Calculated properties

1. rhombohedral LaKSe2 (R-3m): r2SCAN+rVV10 cell volume per atom 32 A^3/atom
2. orthorhombic SnAl4Te7 (Pmn2_1): r2SCAN+rVV10 cell volume per atom 34 A^3/atom
3. tetragonal Al4W3 (I4/mmm): r²SCAN cell volume per atom 15 A^3/atom
4. CaAgHgBr5 (C2/c): r2SCAN+rVV10 cell volume per atom 34 A^3/atom
5. orthorhombic AlWV14 (Cmmm): r²SCAN cell volume per atom 14 A^3/atom
6. monoclinic Ba6P3S (P2_1/c): r2SCAN+rVV10 cell volume per atom 38 A^3/atom
7. monoclinic Sr2BaI6 (C2/m): r2SCAN+rVV10 cell volume per atom 47 A^3/atom
8. UO2(H2AsO4)2·H2O (C2/c): r2SCAN+rVV10 cell volume per atom 10 A^3/atom
9. MnTaWO6 (P42nm): r2SCAN+U cell volume per atom 12 A^3/atom
10. monoclinic CaKPSe4 (P2_1/m): r2SCAN+rVV10 cell volume per atom 28 A^3/atom
11. trigonal PuNiYO6 (P-31c): r2SCAN+U cell volume per atom 13 A^3/atom
12. MnPd4Pt (Cmmm): r²SCAN cell volume per atom 15 A^3/atom